At the DFT (PBEsol) level, tetragonal TiNbO4 [P-4m2] (under 3 GPa) shows a change in volume of -1.707 %.
According to DFT (PBEsol), hexagonal Co4InBi [P-6m2] (under 3 GPa) has a change in volume of -2.094 %.
According to rev-vdW-DF2, rhombohedral Co2PCl [R3m] (under 1 GPa) has a change in volume of -2.404 %.
At the DFT (PBEsol) level, hexagonal PbBi5 [P-62m] (under 3 GPa) shows a change in volume of -4.542 %.
According to DFT (PBEsol), rhombohedral KLiBi2O6 [R32] (under 12 GPa) has a change in volume of -9.216 %.
According to DFT-LDA, tetragonal BaCaHfTiO6 [I-4] (under 10 GPa) has a change in volume of -4.798 %.
At the DFT (PBE) level, rhombohedral BiFeO3 [R3c] (at 6 GPa) shows a change in volume of -5.287 %.
At the PBE+D3(BJ) level, tetragonal SnZnO2 [P4mm] (under 2 GPa) shows a change in volume of -6.105 %.